ωB97M-V/SMD//B3LYP-D4 with no outer waters run on aqueous conversion of [Hf(C7H4O3)(OH)2(H2O)3] (distorted capped trigonal prismatic, singlet, ligand bound by 1 carboxyl O and 1 phenolic O) to [Hf(C7H4O3)(OH)2(H2O)2] (octahedral, singlet, ligand bound by 1 carboxyl O and 1 phenolic O), balanced by liquid water; ligand, in any protonation state: salicylate (remark: not checked against measurements) finished: standard ΔG at 25 °C = -14.4 kJ/mol
r²SCAN+rVV10//rev-vdW-DF2 run on step HCOOH* → HCO* + OH* on the (321) surface of molybdenum precovered with 1.2 PhEt per nm², 1.67 nm² cell, PhEt: ethylbenzene (remark: the same calculation in rev-vdW-DF2 missed its lab check on clean surfaces' barriers; the clean surface's cell may differ in width) finished: change in apparent activation energy relative to the clean surface, both measured from the gas phase = -0.02 eV
r²SCAN ΔSCF run on zinc selenide (ZnSe), selenium–zinc divacancy, charge 0, atom: Se with 3 Zn at 2.38 to 2.40 Å, 2.3 Å from the defect (remark: such values missed their lab check, which had only other elements) finished: Se 3d core-level shift (CLS) referenced to the ideal bulk crystal = -0.76 eV, initial-state contribution to the Se 3d core-level shift relative to the perfect crystal = -0.80 eV, final-state contribution to the Se 3d core-level shift relative to the perfect crystal = 0.04 eV
HSE06 at r²SCAN's lattice run on cubic Sc2O3 (space group Ia-3), Al on Sc's site next to a vacancy of O, charge +2, C1 symmetry, atom: the defect's Al, with 5 O as neighbours (remark: the structure may be metastable in r2SCAN) finished: Einstein frequency along the stiffest axis (all other atoms fixed) = 463 1/cm
HSE06 ΔSCF on r²SCAN+rVV10 geometries run on am-SiO₂ with a surface OH concentration of 4.1 per nm², C atom (bonded to 3 H and N; one of 4 alike) of intact adsorbed Hf(NEtMe)4, 0.69 nm⁻² coverage (remark: not checked against measurements; one small patch, and a learned potential made the glass; the surface is metastable, as it has a lower form; at best metastable, as a reacted form is lower) finished: C 1s CLS referenced to C bonded to 3 H and N in free Hf(NMeEt)4, average of 4 like atoms = 0.07 eV
r²SCAN on HSE06 geometries run on HfZrO4 (space group Pc), Rh on Hf's site, polar orthorhombic phase, Hf and Zr in alternate (001) planes, charge 0, spin 1/2, about C1 symmetry, nucleus: Zr with 7 O at 2.08 to 2.30 Å, 3.65 Å from the atom with the most spin (remark: hardly checked against measurements for such a metal; the isotropic part lacks core polarization; in a test radical the isotropic part was over 25% off the all-electron value) finished: axial hyperfine parameter b of ⁹¹Zr (defined by A∥ = a + 2b) = -1.68 MHz
ωB97M-V/SMD//B3LYP-D4 run on Ge-H scission in the SiGe cluster model Ge(SiH₃)₃-H by H2O, assisted by H₃PO₄, in water, direct mechanism with no adduct intermediate, 3 additional explicit waters, etchant concentration 1 mol/L (remark: this method missed its lab check; the change with temperature is unreliable; ωB97M-V's barriers for Ge and SiGe are far above those from measured etch rates) finished: ΔG‡ at 80 °C (maximum rise in G from the reactants or any prior minimum) = 160.5 kJ/mol, log₁₀(k_TST/s⁻¹) per bond (80 °C, [etchant] = 1 M) = -10.9, ΔG‡ at 160 °C (maximum rise in G from the reactants or any prior minimum) = 175.2 kJ/mol, log₁₀(k_TST/s⁻¹) per bond (160 °C, [etchant] = 1 M) = -8.2
r²SCAN run on magnesium- and silicon-codoped wurtzite AlN, with 16.7% and 16.7% of cation sites occupied, respectively, (0001) layer, -2% biaxial strain, one quasi-random Al₃₂Mg₈Si₈N₄₈ structure, lowest polarization-inversion path found with no constraint on the path, 48 formula units (remark: not checked against measurements) finished: ferroelectric switching barrier = 85.6 meV per formula unit
harmonic transition-state theory on optB88-vdW//rev-vdW-DF2 run on acac(ads) + CH₃OH(ads) → Hacac(ads) + CH₃O(ads) on Rh(100), Hacac: acetylacetone (enol), acac: acetylacetonate (remark: the same calculation in rev-vdW-DF2 missed its lab check on barriers; close to its periodic image, so may depend on the cell's size; a lower minimum lies just before the saddle) finished: log10 k_fwd (s⁻¹ per site, unit coverages) at 200 °C = 11.5, log10 k_fwd (s⁻¹ per site, unit coverages) at 300 °C = 11.4, log10 k_fwd (s⁻¹ per site, unit coverages) at 400 °C = 11.3
HISS run on an As dangling bond (backed by two Ga and one In) near the interface of Al2O3 on In0.5Ga0.5As(110), 1.0 Å into the In0.5Ga0.5As from interface 1, the upper (110) face of In0.5Ga0.5As against Al2O3, total charge 0, reaction: As• + H2O → As-OH + H (remark: one path at one site in one model; the released atom ends up bonded, not free; an end point may not be fully relaxed; the path dips below its start; not checked against measurements) finished: energy of the final state relative to the initial state = 1.26 eV
LAK with a full core hole on r²SCAN geometries run on amorphous In-Ga-Zn oxide (In:Ga:Zn = 5:1:3), O atom (neighbours Zn at 2.08 Å (which has 4 O), In at 2.17 Å (6 O), In at 2.18 Å (6 O), In at 2.29 Å (5 O)), defect-free, quenched sample 5, 1 eV broadening, energy scale calibrated to ZnO's measured peak (remark: not checked against measurements; a learned potential made the glass) finished: O K-edge XAS peak cross-section (1st of 4 peaks) = 1.05 Mb, O K-edge XAS intensity at the top of peak 2 of 4 (as a cross section) = 0.76 Mb, O K-edge NEXAFS cross section at the 3rd of 4 maxima = 0.52 Mb, peak absorption cross section σ_peak at the oxygen K edge (4th peak out of 4) = 0.43 Mb
HSE06 on r²SCAN geometries run on a-InGaZnO (In:Ga:Zn = 3:2:1), O atom (bonded to 2 In, 1 Ga and 1 Zn; 3.79 Å from the defect) at an O vacancy with one H 2.0 Å away (charge -1; as H on metal; the missing O was bonded to 3 In and 1 Ga; the metals nearest to the vacant site are Ga at 1.8 Å, In at 1.8 Å, In at 2.2 Å, In at 2.4 Å and Ga at 3.8 Å) (remark: such values missed their lab check; a learned potential made the glass; it may ionize in a larger cell; metals trap two of the electrons, and in HSE06 such forms are almost never as stable as charge +1) finished: C_Q (e²qQ/h) of ¹⁷O = -2.83 MHz
LAK on r²SCAN geometries run on amorphous In-Ga oxide (In:Ga = 1:2), O atom (bonded to 3 Ga; 2.87 Å from the defect) at an O vacancy holding one H (charge -1; as H on metal; the missing O was bonded to 3 Ga; nearest metals Ga at 2.0 Å, Ga at 2.0 Å, Ga at 2.6 Å, In at 3.2 Å and Ga at 3.3 Å) (remark: such values missed their lab check; a learned potential made the glass; metals trap two of the electrons, and in HSE06 such forms are almost never as stable as charge +1) finished: C_Q (e²qQ/h) of ¹⁷O = 5.42 MHz
PBEsol ΔSCF on r²SCAN geometries run on β-gallium oxide, calcium-on-gallium substitution paired with a germanium-on-gallium substitution, charge 0, on the Ga site with 6 O at 1.94 to 2.07 Å and the Ga site with 4 O at 1.84 to 1.87 Å, atom: Ge with 4 O at 1.73 to 1.78 Å, part of the defect (remark: such values missed their lab check) finished: Ge 2p core-level binding energy shift relative to substitutional Ge on the Ga site in charge state +1 = -0.41 eV
transition-state theory on RPBE with r²SCAN+rVV10's prefactor run on a single Pd adatom at a close-packed step of Au(100) (remark: the same calculation in r2SCAN+rVV10 missed its lab check on barriers; the prefactor is assumed, and may be tenfold off) finished: push-out rate per path for descending the step at 25 °C = 920000 s⁻¹, push-out rate per path for descending the step at 100 °C = 1.9e+07 s⁻¹, push-out rate per path for descending the step at 250 °C = 5.9e+08 s⁻¹, push-out rate per path for descending the step at 400 °C = 4e+09 s⁻¹
r²SCAN on HSE06 geometries run on C (space group Fd-3m), Ni on C's site, charge -2, spin 1, about C3v symmetry, nucleus: C with 4 C at 1.48 to 1.56 Å, 2.51 Å from the atom with the most spin, mean of 3 alike (remark: in a test radical the isotropic part was over 25% off the all-electron value) finished: A_iso(¹³C) = 7.17 MHz, axial component b of the carbon-13 hyperfine tensor (A∥ = a + 2b) = 1.06 MHz